First-principles data

DFT (PBEsol) gives tetragonal Ru₂YSi₂ (space group I4/mmm, No. 139) a volume of 16.2 Å³ per atom.